First-principles data

According to hybrid DFT (HSE06), an In atom (bonded to 5 O at 2.11 to 2.41 Å and 1 Cl at 2.58 Å; bonded to the added Cl; 0.4 Å into the amorphous Al2O3 from the interface) at an O vacancy with added Cl (charge +1; 2.1 Å into the amorphous Al2O3 from the interface) in a stack of all-amorphous Al2O3-on-InGaZnO4 stack (remark: one small model of the interface; includes a wider rearrangement of the stack) has an indium partial atomic charge (IAO scheme, ground state) of 1.25 e.